Compound; Symmetry; Theory; Permittivity at 633 nm (ε1); Permittivity at 633 nm (ε2)
Sc2HfAl9; P4/mmm; DFT (r2SCAN); 8.7; 26